## cubic ScKCs₂I₆ [Fm3̄m]
GGA-PBEsol results
remark: doubtful
hole mass (harmonic mean over directions): 1.106 m_e